| compound | symmetry | case | functional | remark | result |
|---|---|---|---|---|---|
| GeSiO4 | Pmmm | - | GGA-PBEsol | - | K0 261 GPa |
| WMo2 | - | (010)-oriented slab, about 9 Å thick ({110} on the underlying cubic axes) | vdW-DF | - | calculated VBM–CBM gap 0.00 eV |
| Y3NbO7 | Cmcm | - | GGA-PBE | - | reciprocal of the direction-averaged inverse hole effective mass 1.749 m_e |
| NbPS | Immm | - | GGA-PBE | - | average DOS within approximately ±0.4 eV of the Fermi level 0.516 states/eV per atom |
| SnTiO4 | Pmmm | - | rigid-ion Morse (force field) | - | K0 220 GPa |
| rhombohedral boron nitride | - | 2D slab, 4 layers | r2SCAN+rVV10 | doubtful | ionization energy 5.73 eV |
| Be2YN2Br | P-6m2 | (11-20) face, 4.7 Å film | PET-OMat-S (machine-learned potential) | doubtful: the cells may differ in a second way, such as a distortion that only some of them made, so their differences needn't come from the stated change | surface energy σ 0.20 J/m2 |
| LiYAlSi2 | Imm2 | - | GGA-PBE | - | cell length a 4.031 Å; b 5.559 Å; unit-cell edge length c 8.557 Å; density ρ 3.100 g/cm3; average nearest-neighbor distance 2.650 Å; smallest interatomic separation 2.396 Å |